Formula & Symmetry & System & expt. & Theory & Remark & Result \\
\hline
KSrTaO4 & Cmcm & - & - & HSE06 hybrid DFT & - & total magnetic moment per atom 0.00 μB per atom \\
triclinic Cs$_2$Hg$_2$I$_5$Br & P1 & - & - & HSE06 hybrid DFT & - & computed minimum vertical gap between the valence and conduction bands 2.83 eV \\
cubic Cs$_3$LaF$_6$ & Fm$\bar{3}$m & - & - & r2SCAN meta-GGA & - & formation energy from the elements -3.46 eV per atom \\
rhombohedral Ca$_2$FeTaO$_6$ & R3 & - & - & r2SCAN+U & - & total magnetic moment per atom 0.00 μB per atom \\
MoOCl2 & C2/m & - & - & r2SCAN+rVV10 & the magnetic order is undecided & largest atomic magnetic moment 0.46 Bohr magnetons; magnetisation μ$_{0M}$ 0.00 T; absolute value of the spin polarization at E$_F$ 0.0 %; energy of the lowest non-ferromagnetic order relative to the ferromagnetic state -4 meV per magnetic atom \\
Mn2SbAs & P-6m2 & - & - & r2SCAN meta-GGA & - & formation energy from the elements -0.30 eV per atom \\
orthorhombic FeSbAs & Pmn2$_1$ & spin polarisation off & - & r2SCAN meta-GGA & - & atomic volume 17.4 Å³ per atom \\
tetragonal Sr(N$_3$)$_2$ & I422 & - & Sr(N3)2 (Fddd): formation enthalpy = 8.8 kJ/mol (298 K) & r2SCAN meta-GGA & - & formation energy from the elements -0.21 eV per atom \\
orthorhombic CoTeO$_3$ & Pnma & - & - & r2SCAN+U & - & density 6.41 g/cm^3; energy relative to the most stable decomposition products 40 meV per atom \\
monoclinic Si$_2$O$_2$NF & Cc & - & - & optB86b-vdW & - & atomic volume 13.0 Å³ per atom \\
Zn2FeTaO6 & R3 & - & - & r2SCAN+U & - & total magnetic moment per atom 0.00 μB per atom \\
Bi2AlS2Cl5 & P-1 & - & - & r2SCAN+D4 & - & atomic volume 26.6 Å³ per atom \\
monoclinic MgNiP$_2$O$_7$ & C2 & - & - & r2SCAN+U & - & density 3.66 g/cm^3; energy relative to the most stable decomposition products 1 meV per atom \\
orthorhombic RbFeTi$_3$O$_8$ & Amm2 & - & - & r2SCAN meta-GGA & - & largest atomic magnetic moment 3.75 Bohr magnetons; magnetisation μ$_{0M}$ 0.00 T; energy of the lowest non-ferromagnetic order relative to the ferromagnetic state -132 meV per magnetic atom \\
triclinic Rb$_3$Fe$_2$O$_6$ & P1 & - & - & r2SCAN+U & - & atomic volume 18.2 Å³ per atom \\
monoclinic RbUF$_4$ & P2$_1$/m & - & - & r2SCAN meta-GGA & - & computed bandgap 1.36 eV \\
rhombohedral Li$_2$V$_3$F$_8$ & R$\bar{3}$m & - & - & r2SCAN+rVV10 & - & largest atomic magnetic moment 2.22 Bohr magnetons; magnetisation μ$_{0M}$ 0.00 T; energy of the lowest non-ferromagnetic order relative to the ferromagnetic state -58 meV per magnetic atom \\
Sr2RhO4 & I4/mmm & - & - & r2SCAN meta-GGA & the crystal is unstable & energy required to liberate one O$_2$ molecule 2.85 eV per molecule \\
monoclinic Mg$_3$(BO$_3$)I$_3$ & P2$_1$ & - & - & DFT (PBE) & - & total magnetic moment per atom 0.00 μB per atom \\
rhombohedral Li$_2$Ba$_2$WO$_6$ & R$\bar{3}$m & - & - & HSE06 hybrid DFT & - & atomic volume 13.4 Å³ per atom \\
tetragonal Cs$_2$Cu$_2$TiTe$_4$ & P4$_2$/mcm & - & - & DFT (PBE) & - & density 5.21 g/cm^3; atomisation energy per atom 3.33 eV per atom \\
double perovskite Sr2AlTaO6 & Fm-3m & - & - & HSE06 hybrid DFT & - & computed minimum vertical gap between the valence and conduction bands 5.22 eV \\
W3TeSe5 & Cm & - & - & optB86b-vdW & - & formation energy from the elements -0.46 eV per atom \\
hexagonal RbCrH$_4$ & P$\bar{6}$2m & - & - & r2SCAN meta-GGA & - & total magnetic moment per atom 0.00 μB per atom \\